Calculated properties

An indium dopant on a molybdenum site (In$_\text{Mo}$) (site 1 of 2) in beta′-molybdic anhydride (substitution level 1/8) was studied in PBEsol+SOC (remark: doubtful), where its total spin magnetic moment of the cell equals 2.999 μB.
Zr$_8$Al$_2$C$_3$N$_3$ [P$\bar{3}$m1] was studied in HSE06, where its electronic density of states near the Fermi level (within about 0.4 eV) equals 0.227 states/eV per atom.
A fluorine dopant on a nitrogen site (F$_\text{N}$) in delta-tungsten mononitride (5.56% F-doped) was studied in r2SCAN+SOC, where its electronic density of states near the Fermi level (within about 0.4 eV) equals 0.434 states/eV per atom.
Within HSE06, InGa$_5$N$_6$ [C2] is found to have a calculated energy gap of 2.46 eV.
Within PET-OMAD-S (machine-learned potential), Ca$_2$RuZn$_6$ [P$\bar{3}$m1] is found to have an enthalpy of formation of -0.19 eV per atom.
A (001) film of Y$_2$Sb (thickness t ≈ 8 Å) was studied in LDA, where its work function Φ equals 2.91 eV.
Within HSE06, a neutral ruthenium-on-zirconium antisite (Ru$_\text{Zr}$) in ScZrRu$_2$ [Fm$\bar{3}$m] (32-atom supercell) (remark: doubtful: the average over energy may be far from the value at the Fermi level itself, and can even change the other way) is found to have an electronic density of states near the Fermi level (within about 0.4 eV) of 0.316 states/eV per atom.
Within MGGAC, orthorhombic indium(II) sulfide [Pnnm] is found to have a calculated widest DOS gap near the Fermi level E$_F$ of 1.760 eV and a calculated HOMO-LUMO energy gap ΔE$_{HL}$ of 1.760 eV. In the lab, it shows a band gap of 2.07 eV (β, orthorhombic, indirect).
A silver dopant on a niobium site (Ag$_\text{Nb}$) in CuAu-type NbIr (substitution level 1/16) was studied in r2SCAN, where its lattice parameter a equals 2.861 angstrom, its lattice parameter c equals 3.861 angstrom, its average bond length at the dopant site (12 nearest neighbors) equals 2.814 angstrom and its change in average atomic volume equals -0.184 %.
Within mTASK, Ge$_2$Si$_9$C [Cm] is found to have a calculated widest DOS gap near the Fermi level E$_F$ of 1.021 eV and a calculated HOMO-LUMO energy gap ΔE$_{HL}$ of 1.021 eV.
Within HSE06, LiFeSn$_2$O$_6$ [C2/c] (remark: not the ground state) is found to have a lattice parameter a of 11.35 angstrom, a length of lattice vector b of 7.754 angstrom, a lattice parameter c of 5.925 angstrom, a theoretical density of 5.439 g/cc, a mean nearest-neighbour (NN) spacing of 1.971 angstrom and a cell angle beta (conventional cell) of 111.9 °.
a (100)-oriented FePtPdNi surface [I$\bar{4}$m2] (3.8 Å thick film) was studied in PBEsol+DMFT, where its maximum dynamically screened moment of a d shell in the paramagnetic state equals 2.944 μB and its largest unscreened (instantaneous) d-shell local moment equals 3.058 μB.
A neutral calcium-on-platinum antisite (Ca$_\text{Pt}$) in CaMg$_2$Pt [Pnma] (32-atom simulation cell, with respect to the elemental phases) was studied in mBEEF (remark: doubtful: it includes the strain energy of another functional's geometry), where its defect formation enthalpy ΔH$_f$ equals 4.70 eV.
Within PBEsol, BaSrZrMnO$_6$ [F$\bar{4}$3m] (remark: not the ground state) is found to have an average volume per atom of 12.6 Å³/atom.
AuBi [Fm-3m] was studied in PBEsol, where its enthalpy of formation equals 0.00 eV per atom.
a (110)-oriented Fe$_5$GaAl$_4$ surface [P4/mmm] (4.0 Å thick film) was studied in HSE06 (remark: doubtful: it includes the strain energy of another functional's geometry), where its surface formation energy equals 0.60 J/m².